Fr2LiMnH6 (P-3m1) by r²SCAN -> TCW -1.6 K